WC predicts that Rb2AgCoCl6 [P-3m1] has a ΔEf of -1.3 eV/atom.

PET-MAD-S 1.6 (machine-learned potential) predicts that NbSn3S8 [P2/m] (remark: doubtful: it includes the strain energy of another functional's geometry) has a ΔEf of -0.7 eV/atom.

PBEsol predicts that Co3IrAl3Ga intermetallic [Pmmm] has a ΔEf of -0.6 eV/atom.

HSE06 gives hafnium titanium nitride (Hf3Ti4N7) [I4mm] a ΔEf of -1.8 eV/atom.

LDA gives Ta2Pt intermetallic [I4/mcm] (remark: doubtful: it includes the strain energy of another functional's geometry) a ΔEf of -0.4 eV/atom.

LDA gives ZrPt4Pd intermetallic [Cmcm] (remark: doubtful: it includes the strain energy of another functional's geometry) a ΔEf of -0.7 eV/atom.

RPA@r²SCAN gives Ti4N [Cmmm] a ΔEf of -0.8 eV/atom.

PBEsol+D3(BJ) gives Ca3STe2 [P63/mmc] a ΔEf of -1.9 eV/atom.

SevenNet-0 (machine-learned potential) gives scandium aluminum gallium oxide (Sc6AlGaO) [F-43m] a ΔEf of -1.0 eV/atom.

SevenNet-l3i5 (machine-learned potential) predicts that rubidium manganese bromide [P63/mmc] (remark: not the ground state) has a ΔEf of -1.3 eV/atom.

LDA predicts that niobium tin platinum telluride (NbSn2PtTe8) [P2/m] (remark: doubtful: it includes the strain energy of another functional's geometry) has a ΔEf of -0.2 eV/atom.

PBEsol gives CsKMg2SbAs [Imm2] a ΔEf of -0.6 eV/atom.

PET-OMat-S (machine-learned potential) predicts that calcium iron carbide (CaFe2C2) [Fddd] has a ΔEf of -0.2 eV/atom.

PET-OMAD-S (machine-learned potential) predicts that SrMg2Ag4 intermetallic [I4/mmm] has a ΔEf of -0.2 eV/atom.

r²SCAN+rVV10 predicts that VMnRuCo [F-43m] has a ΔEf of -0.2 eV/atom.

PBEsol predicts that niobium nickel antimonide (Nb3Ni5Sb5) [C2] has a ΔEf of -0.3 eV/atom.

r2SCAN gives Sn2Si3Ge2C [Pm] a ΔEf of 0.3 eV/atom.

PBEsol gives IrCo3Ni [R3m] a ΔEf of 0.1 eV/atom.

r²SCAN+SOC gives magnesium rhodium silicide (Mg2RhSi) [P63/mmc] (remark: doubtful: it includes the strain energy of another functional's geometry) a ΔEf of -0.6 eV/atom.

HSE06 gives Rb2Tl3AgO2S [Pmm2] (remark: doubtful: it includes the strain energy of another functional's geometry) a ΔEf of -0.5 eV/atom.

BLYP predicts that RuPS [P21/c] (remark: doubtful: it includes the strain energy of another functional's geometry) has a ΔEf of -0.4 eV/atom.

MACE-MPA-0 (machine-learned potential) predicts that CoAg3Ti4 intermetallic [C222] has a ΔEf of 0.1 eV/atom.

LDA gives barium palladium boride (BaPd4B) [Pnma] (remark: doubtful: it includes the strain energy of another functional's geometry) a ΔEf of -0.5 eV/atom.

PBEsol gives normal spinel magnesium orthostannate a ΔEf of -2.4 eV/atom.

r²SCAN+SOC predicts that an isolated sheet of hafnium titanium telluride (HfTi2Te6) [P-31m] (layer number N = 1) (remark: doubtful: it includes the strain energy of another functional's geometry) has a ΔEf of -0.8 eV/atom.

r2SCAN predicts that Sr3Zn6Ga3PbGe2 [Fmm2] has a ΔEf of -0.4 eV/atom.

r2SCAN predicts that Cr3W4CN6 [P3m1] has a ΔEf of -0.3 eV/atom.

BLYP predicts that Ru3CoRh2Al6 intermetallic [Cmmm] has a ΔEf of -0.8 eV/atom.

SevenNet-0 (machine-learned potential) gives Ti2Nb2C3N [R-3m] a ΔEf of -1.0 eV/atom.

r²SCAN+SOC gives scandium molybdenum nitride (Sc5MoN6) [C2/m] (remark: doubtful: it includes the strain energy of another functional's geometry) a ΔEf of -1.9 eV/atom.

r²SCAN+D3(BJ) predicts that CdCN2 [R-3m] has a ΔEf of -0.1 eV/atom.

r²SCAN+D3(BJ)+SOC gives Hf2TaS5Te [Cm] (remark: doubtful: it includes the strain energy of another functional's geometry) a ΔEf of -1.5 eV/atom.